Calculated properties

| Compound | Space group | System | measured | Method | Result |
|---|---|---|---|---|---|
| monoclinic Hf₂ZrNbN₄ | P2/m, no. 10 | -2.4% biaxial strain in the (001) plane | - | PBE | density of states N(E) averaged over approximately EF ± 0.2 eV 0.349 states/eV per atom; total energy per atom referenced to zero strain 20.23 meV per atom; average in-plane stress (tensile positive) -12.01 GPa |
| LiGaO2 | P4/mmm | -0.8% uniaxial strain along [001] | unstrained LiGaO2 (orthorhombic, Pna21): band gap = 5.6 eV | GW (G0W0 from PBEsol) | computed Eg 3.73 eV |